DFT results

[HSE06] CsRb4H5 [Immm]: computed band gap = 3.61 eV
[HSE06] PbLu2Br2 [R-3m]: computed band gap = 0.29 eV
[r2SCAN] W5Sb4 [I4/m], 121Sb Mössbauer spectrum: isomer shift against InSb (Sb) = 0.98 mm/s, quadrupole coupling (Sb) = 8.23 mm/s, field gradient Vzz (Sb) = -18.8 ×10²¹ V/m², field gradient's asymmetry (Sb) = 0.76
[r2SCAN+rVV10] UO2(H2PO2)2·H2O [P2_1/c]: distance to the next valence band = 0.01 eV
[r2SCAN+rVV10] C8H12BrN3O3S [P2_1]: formation energy = -0.33 eV/atom
[r2SCAN] SrAg3Ni4O12 [Im-3]: Curie temperature = 477 K, mean field temperature = 662 K, Curie Weiss temperature = 662 K, magnon bandwidth = 979 meV
[r2SCAN] Au7Al2Sn2 [P-1] (remark: metallic, and in good metals electrons carry most of the heat): bulk over shear modulus = 4.66, longitudinal sound speed = 2.99 km/s, transverse sound speed = 1.22 km/s, mean sound speed = 1.38 km/s, Debye temperature = 153 K, minimum lattice thermal conductivity = 0.42 W/(m K)
[r2SCAN+U+rVV10] dicesium chromium tetrachloride [Cmce]: magnetic moment = 0.57 μB/atom
[r2SCAN+rVV10] Sr4SbPBr2 [P2/m]: energy above hull = 42 meV/atom, cohesive energy = 3.88 eV/atom, density = 4.07 g/cm³, formation energy with spin-orbit coupling = -1.746 eV/atom
[r2SCAN] Sc5CoCu4 [P4/mmm]: elastic constant (C11) = 148 GPa, elastic constant (C12) = 68.7 GPa, elastic constant (C13) = 70.3 GPa, elastic constant (C33) = 150 GPa, elastic constant (C44) = 51.4 GPa, elastic constant (C66) = 51.6 GPa
[r2SCAN] Zr2Ge [I4/mmm]: states at the Fermi level = 0.52 per eV per atom
[r2SCAN] Sc8CP3S4 [R-3m]: resistivity times mean free path along worst axis = 19.9 ×10⁻¹⁶ Ω m²